First-principles data

At the r2SCANh level, cubic Mg32Si15As (Im-3m, no. 229) shows a density of 2.09 g/cm³ and an energy above competing phases of 9 meV/atom.
According to DFT-r2SCAN, rhombohedral mercury cadmium telluride (HgCdTe2) (R3m, no. 160) has a density of 6.67 g/cm³, an energy above competing phases of 4 meV/atom and a cohesive energy of 1.90 eV/atom.
At the r2SCAN+rVV10 level, rhombohedral titanium niobium carbide (TiNb2C2) (R-3m, no. 166) shows a density of 6.87 g/cm³, an energy above competing phases of -15 meV/atom, a cohesive energy of 7.57 eV/atom and a states at Fermi level of 0.23 per eV per atom.
According to DFT-r2SCAN, orthorhombic Fe5Sn intermetallic (Cmmm, no. 65) has a density of 8.36 g/cm³, an energy above competing phases of 54 meV/atom, a cohesive energy of 4.38 eV/atom and a states at Fermi level of 0.68 per eV per atom.
According to DFT-r2SCAN, Ti7Nb8FeC16 (P-1) has a density of 6.44 g/cm³, an energy above competing phases of 75 meV/atom, a cohesive energy of 7.29 eV/atom and a states at Fermi level of 0.29 per eV per atom.
According to DFT-r2SCAN, tetragonal lithium manganese oxide (LiMn3O6) (I41/amd, no. 141) has a density of 4.36 g/cm³, an energy above competing phases of 29 meV/atom and a cohesive energy of 4.92 eV/atom.
According to DFT-r2SCAN, orthorhombic scandium tantalum oxide (Sc3TaO7) (C2221, no. 20) has a density of 5.55 g/cm³, an energy above competing phases of 95 meV/atom and a cohesive energy of 7.19 eV/atom.
At the DFT-r2SCAN level, hexagonal SrSi4O9 (P-6c2, no. 188) shows a density of 3.43 g/cm³, an energy above competing phases of 33 meV/atom and a cohesive energy of 6.34 eV/atom.